First-principles data

P on O's site in alpha-Al2O3 (space group R-3c) (net spin 0 μB at charge +7 and 1 μB at charge +6) was studied in r2SCAN + one-dimensional multiphonon theory with HSE06 coupling (remark: it has rearranged away from the named sites; one charge is never the lowest (negative U); the same atoms are lower as another defect; an unsure charge correction; from an extrapolated curve; other routes probably dominate; such values missed their lab check badly, and real capture can be far faster), where its direct multiphonon capture cross-section at 300 K (electron capture at charge +7) equals 1.1e-24 cm².

A V_Si-In_Si pair in diamond cubic Si (μ_tot(q = -1) = 2 μB, μ_tot(q = -2) = 1 μB) was studied in DD-r2SCAN + one-dimensional multiphonon theory with HSE06 coupling (remark: it has rearranged away from the named sites; the spin is unsure; such values missed their lab check badly, and real capture can be far faster), where its direct multiphonon capture cross-section at 300 K (electron capture at charge -1) equals 2.1e-17 cm².

Within DD-r2SCAN + one-dimensional multiphonon theory with HSE06 coupling, a V_In center in bixbyite In2O3 (In site with 6 O ligands, mean bond length 2.19 Å, net spin moment 3 μB when the charge is +2 and 2 μB when it is +1) (remark: the same atoms are lower as another defect; the spin is unsure; from an extrapolated curve; other routes probably dominate; such values missed their lab check badly, and real capture can be far faster) is found to have a direct multiphonon capture cross-section at 300 K (electron capture at charge +2) of 2.3e-18 cm².

A Pt_Si center in β-Si3N4 (space group P6_3/m, No. 176) (μ_tot(q = -3) = 1 μB, μ_tot(q = -4) = 0 μB) was studied in DD-r2SCAN + one-dimensional multiphonon theory with HSE06 coupling (remark: an unsure charge correction; the repulsion is overstated; depends on where the coupling is taken; such values missed their lab check badly, and real capture can be far faster), where its direct multiphonon capture cross-section at 300 K (electron capture at charge -3) equals 1.4e-24 cm².

An As_Ga center in zinc-blende GaAs (space group F-43m, No. 216) (μ_tot(q = +2) = 0 μB, μ_tot(q = +1) = 1 μB) was studied in DD-r2SCAN + one-dimensional multiphonon theory with HSE06 coupling (remark: from an extrapolated curve; other routes probably dominate; such values missed their lab check badly, and real capture can be far faster), where its direct multiphonon capture cross-section at 300 K (electron capture at charge +2) equals 2.1e-23 cm².

Within HSE06 + one-dimensional multiphonon theory, C on O's site in beta-Ga2O3 (space group C2/m) (on the O site with 3 Ga neighbours at a mean 1.91 Å, net spin 0 μB at charge +2 and 1 μB at charge +1, in a metastable form at charge +1) (remark: one charge is never the lowest (negative U); from an extrapolated curve; such values missed their lab check badly, and real capture can be far faster) is found to have a direct multiphonon capture cross-section at 300 K (electron capture at charge +2) of 6e-14 cm², a direct multiphonon capture cross-section at 150 K (electron capture at charge +2) of 1.3e-13 cm², a direct multiphonon capture cross-section at 450 K (electron capture at charge +2) of 3.6e-14 cm², a direct multiphonon capture coefficient at 300 K (electron capture at charge +2) of 1.4e-06 cm³/s and an activation energy of the capture cross-section near 300 K (electron capture at charge +2) of -0.03 eV.

A Li_i center in monoclinic HfO2 (space group P2_1/c, No. 14) (μ_tot(q = 0) = 1 μB, μ_tot(q = -1) = 0 μB) was studied in DD-r2SCAN + one-dimensional multiphonon theory with HSE06 coupling (remark: one charge is never the lowest (negative U); near or past the s-wave limit, so it only shows fast capture; such values missed their lab check badly, and real capture can be far faster), where its direct multiphonon capture cross-section at 300 K (electron capture at charge 0) equals 2.9e-14 cm².

A V_Ga-B_Ga pair in wurtzite GaN (space group P6_3mc, No. 186) (μ_tot(q = -1) = 2 μB, μ_tot(q = -2) = 1 μB) was studied in DD-r2SCAN + one-dimensional multiphonon theory with HSE06 coupling (remark: from an extrapolated curve; such values missed their lab check badly, and real capture can be far faster), where its direct multiphonon capture cross-section at 300 K (electron capture at charge -1) equals 9.7e-22 cm².

Within r2SCAN + one-dimensional multiphonon theory with HSE06 coupling, a Be_C center in 4H-SiC (C site with quasi-cubic stacking, spin magnetic moments of 2 μB in the +2 charge state and 3 μB in the +1 charge state, with the +2 state in a metastable atomic configuration) (remark: it has rearranged away from the named sites; one charge is never the lowest (negative U); one vibration describes it poorly; the carrier changes its orbital on the way; such values missed their lab check badly, and real capture can be far faster) is found to have a direct multiphonon capture cross-section at 300 K (hole capture at charge +1) of 1.9e-21 cm².

Within HSE06 + one-dimensional multiphonon theory, a Sn_Zn center in zinc-blende ZnS (μ_tot(q = +2) = 0 μB, μ_tot(q = +1) = 1 μB) (remark: from an extrapolated curve; other routes probably dominate; such values missed their lab check badly, and real capture can be far faster) is found to have a direct multiphonon capture cross-section at 300 K (electron capture at charge +2) of 2.9e-17 cm², a direct multiphonon capture cross-section at 150 K (electron capture at charge +2) of 3.3e-18 cm², a direct multiphonon capture cross-section at 450 K (electron capture at charge +2) of 1.9e-16 cm², a direct multiphonon capture coefficient at 300 K (electron capture at charge +2) of 7.6e-10 cm³/s and an activation energy of the capture cross-section near 300 K (electron capture at charge +2) of 0.11 eV.

Within DD-r2SCAN + one-dimensional multiphonon theory with HSE06 coupling, a vacancy of La in hexagonal La2O3 (space group P-3m1) (net spin 0 μB at charge -1 and 1 μB at charge -2, in a metastable form at charge -2) (remark: a lower electronic state was found; one charge is never the lowest (negative U); the carrier changes its orbital on the way; one vibration describes it poorly; the host also self-traps holes; other routes probably dominate; near or past the s-wave limit, so it only shows fast capture; such values missed their lab check badly, and real capture can be far faster) is found to have a direct multiphonon capture cross-section at 300 K (hole capture at charge -2) of 1.9e-14 cm².

Within HSE06 + one-dimensional multiphonon theory, a Pt_i center in α-quartz SiO2 (space group P3_221, No. 154) (total spin moment of 1 μB in the -1 charge state and 0 μB in the -2 charge state, with a metastable structure in the -2 charge state) (remark: one charge is never the lowest (negative U); the repulsion is overstated; such values missed their lab check badly, and real capture can be far faster) is found to have a direct multiphonon capture cross-section at 300 K (electron capture at charge -1) of 2.5e-18 cm², a direct multiphonon capture cross-section at 150 K (electron capture at charge -1) of 1.3e-19 cm², a direct multiphonon capture cross-section at 450 K (electron capture at charge -1) of 9.2e-18 cm², a direct multiphonon capture coefficient at 300 K (electron capture at charge -1) of 4.2e-11 cm³/s and an activation energy of the capture cross-section near 300 K (electron capture at charge -1) of 0.09 eV.

Within HISS + one-dimensional multiphonon theory with HSE06 coupling, a V_Si center in zinc-blende Si0.5Ge0.5 (space group F-43m, No. 216) (ordered-alloy cell, N↑ − N↓ equivalent to 2 μB with defect charge -2 and 1 μB with defect charge -3) (remark: the spin is unsure; one charge would lose its carrier to a band; the carrier changes its orbital on the way; such values missed their lab check badly, and real capture can be far faster) is found to have a direct multiphonon capture cross-section at 300 K (electron capture at charge -2) of 3.4e-19 cm².

Within DD-r2SCAN + one-dimensional multiphonon theory with HSE06 coupling, a V_O-Hf_In pair in InGaZnO4 (space group P2/m, No. 10) (cation-ordered, In site with 6 O neighbours (mean 2.19 Å) and O site with 3 In + 1 Zn neighbours (mean 2.12 Å), moment 1 μB in charge state +2 and 0 μB in charge state +1, metastable configuration at charge +2) (remark: one charge is never the lowest (negative U); the pair isn't bound at some charges; one vibration describes it poorly; from an extrapolated curve; near or past the s-wave limit, so it only shows fast capture; such values missed their lab check badly, and real capture can be far faster) is found to have a direct multiphonon capture cross-section at 300 K (electron capture at charge +2) of 7.9e-12 cm².

A V_Si center in hafnon (HfSiO4) (total spin moment of 1 μB in the -3 charge state and 0 μB in the -4 charge state, with a metastable structure in the -3 charge state) was studied in DD-r2SCAN + one-dimensional multiphonon theory with HSE06 coupling (remark: one charge is never the lowest (negative U); an unsure charge correction; the carrier changes its orbital on the way; from an extrapolated curve; other routes probably dominate; such values missed their lab check badly, and real capture can be far faster), where its direct multiphonon capture cross-section at 300 K (hole capture at charge -4) equals 6.3e-22 cm².

Within r2SCAN + one-dimensional multiphonon theory with HSE06 coupling, a Ca_Zr center in m-ZrO2 (μ_tot(q = -1) = 1 μB, μ_tot(q = -2) = 0 μB) (remark: one charge is never the lowest (negative U); the host also self-traps holes; from an extrapolated curve; near or past the s-wave limit, so it only shows fast capture; such values missed their lab check badly, and real capture can be far faster) is found to have a direct multiphonon capture cross-section at 300 K (hole capture at charge -2) of 1.5e-13 cm².

Within HSE06 + one-dimensional multiphonon theory, a V_O center in sinoite (Si2N2O) (μ_tot(q = +2) = 0 μB, μ_tot(q = +1) = 1 μB) (remark: one charge is never the lowest (negative U); the repulsion is overstated; such values missed their lab check badly, and real capture can be far faster) is found to have a direct multiphonon capture cross-section at 300 K (hole capture at charge +1) of 1.2e-21 cm², a direct multiphonon capture cross-section at 150 K (hole capture at charge +1) of 1.3e-23 cm², a direct multiphonon capture cross-section at 450 K (hole capture at charge +1) of 9.8e-21 cm², a direct multiphonon capture coefficient at 300 K (hole capture at charge +1) of 9.3e-15 cm³/s and an activation energy of the capture cross-section near 300 K (hole capture at charge +1) of 0.15 eV.

A V_Ge-N_Ge pair in α-Ge (μ_tot(q = 0) = 1 μB, μ_tot(q = -1) = 0 μB) was studied in HSE06 + one-dimensional multiphonon theory (remark: the spin is unsure; depends on the cell's size; from an extrapolated curve; near or past the s-wave limit, so it only shows fast capture; such values missed their lab check badly, and real capture can be far faster), where its direct multiphonon capture cross-section at 300 K (hole capture at charge -1) equals 4.5e-13 cm², its direct multiphonon capture cross-section at 150 K (hole capture at charge -1) equals 6.2e-13 cm², its direct multiphonon capture cross-section at 450 K (hole capture at charge -1) equals 3.3e-13 cm², its direct multiphonon capture coefficient at 300 K (hole capture at charge -1) equals 8.5e-06 cm³/s and its activation energy of the capture cross-section near 300 K (hole capture at charge -1) equals -0.02 eV.

Within HSE06 + one-dimensional multiphonon theory, a V_N center in 2H-AlN (μ_tot(q = +3) = 0 μB, μ_tot(q = +2) = 1 μB) (remark: the repulsion is overstated; such values missed their lab check badly, and real capture can be far faster) is found to have a direct multiphonon capture cross-section at 300 K (hole capture at charge +2) of 8.3e-23 cm², a direct multiphonon capture cross-section at 150 K (hole capture at charge +2) of 2e-24 cm², a direct multiphonon capture cross-section at 450 K (hole capture at charge +2) of 4.5e-22 cm², a direct multiphonon capture coefficient at 300 K (hole capture at charge +2) of 7.7e-16 cm³/s and an activation energy of the capture cross-section near 300 K (hole capture at charge +2) of 0.12 eV.

Within r2SCAN + one-dimensional multiphonon theory with HSE06 coupling, an Ag_Ti center in rutile TiO2 (space group P4_2/mnm, No. 136) (total spin moment of 1 μB in the 0 charge state and 0 μB in the -1 charge state, with a metastable structure in the 0 charge state) (remark: the spin is unsure; the carrier changes its orbital on the way; depends on the cell's size; from an extrapolated curve; such values missed their lab check badly, and real capture can be far faster) is found to have a direct multiphonon capture cross-section at 300 K (electron capture at charge 0) of 4.5e-20 cm².